First-principles data

Within DFT-PBEsol, a Cd_{Au} center (site 1 of 2) in Au₄Ag₃Bi [Pmma] (substituted fraction x = 1/16) is found to have a substitutional energy of -0.12 eV.
Within DFT-r2SCAN, a Rh_{Pt} center in Pt₃In₂ [P6₃/mmc] (substituted fraction x = 1/24) (remark: doubtful) is found to have a substitutional energy of 0.49 eV.
Within SOGGA, a Ga_{Nb} center in Ba₂LaNbO₆ [C2/m] (substituted fraction x = 1/4) (remark: doubtful: it includes the strain energy of another functional's geometry) is found to have a substitutional energy of 7.69 eV.
A Hf_{Sc} center (8-fold site) in Sc₄PtZn₂Ga [R-3m] (substituted fraction x = 1/16) was studied in DFT-HSE06, where its substitutional energy equals 0.56 eV.
A S_{Se} center (site 1 of 3) in Sn₅TeSe₅ [P-1] (substituted fraction x = 1/15) was studied in DFT (LDA), where its substitutional energy equals -0.10 eV.
A N_{O} center (site 2 of 6) in SrLa₃Ti₄O₁₂ [Pmm2] (substituted fraction x = 1/24) was studied in DFT-PBEsol, where its substitutional energy equals 2.44 eV.
A Se_{Sb} center in SrCdSbBr [R-3m] (substituted fraction x = 1/8) was studied in HSE06+D3(BJ) (remark: doubtful: it includes the strain energy of another functional's geometry), where its substitutional energy equals -0.31 eV.
Br substituting for Se (4-fold site) in W4AlSe8 [F-43m] (1 in 16) was studied in MACE-MPA-0 (machine-learned potential), where its substitutional energy equals 0.89 eV.